DFT results

Crystal; Symmetry; Case; Functional; Remark; Result
amorphous InGaZnO4 with 6.9 OH per nm²; -; "surface O atom (bonded to H and Ga, and to Sn of the adsorbate; 0.8 Å below the adsorbate-free surface's top heavy atom) beside reacted Sn(NMe2)4 (turned into C8H25N4Sn (with H from the slab, on Ga and O)), coverage 0.86 per nm²"; r²SCAN ΔSCF on r²SCAN+rVV10 geometries; "its lab check passed, but had no case like this; one small patch, and a learned potential made the glass; the surface is metastable, as it has a lower form; other products may be lower"; "O 1s binding energy (referenced to the vacuum level of the adsorbate-free surface, calibrated to one measured line) 537.01 eV; O 1s relative binding energy (substrate line set to zero) 2.46 eV; O 1s initial-state shift vs. the substrate line 1.47 eV; O 1s XPS shift due to final-state effects, measured from the substrate's own peak 0.99 eV"
N₂* → 2 N* on F-precovered Ir(111) (13.6 F/nm²); -; A = 1.03 nm²; rev-vdW-DF2; "this method missed its lab check on clean surfaces' barriers; the barrier may be too high, as the path starts above the reactants' lowest state"; "ETS − EIS, with the adsorbed reactant as initial state 3.72 eV; activation energy of the reverse reaction from the separately adsorbed products 1.07 eV; Ea,app (from the gas-phase reactant) 2.70 eV; transition-state destabilization relative to the clean surface, both energies referenced to the gas (positive = less stable) 0.87 eV"
cubic copper (Cu); Fm3̄m; silicon impurity atom on the (100) facet, stepped (9 1̄ 1) surface without reconstruction, 11.4 Å terraces, step edges parallel to [011] and decorated with Si adatoms 7.6 Å apart; GGA-PBEsol; -; "vertical position with respect to the bulk-terminated step edge (positive upward) -0.27 Å; lateral offset from the unrelaxed step edge toward the lower terrace 2.42 Å; closest Si-Cu contact 2.33 Å"
otherwise H-covered 4H-SiC(0001); -; reaction H(g) + CH3* → CH4(g) (abstraction by a radical) at a surface Si atom, next to an H-covered Si atom, in-plane cell area 0.98 nm²; transition-state theory on RPBE//r²SCAN+rVV10; r2SCAN+rVV10 missed its lab check on barriers; "log10 of the gas-surface reaction rate in s⁻¹ per free site at a reactant gas pressure of 1 Torr and 1100 °C 2.8; log10 of the gas-surface reaction rate in s⁻¹ per free site at a reactant gas pressure of 1 Torr and 1350 °C 3.3; log10 of the gas-surface reaction rate in s⁻¹ per free site at a reactant gas pressure of 1 Torr and 1600 °C 3.7"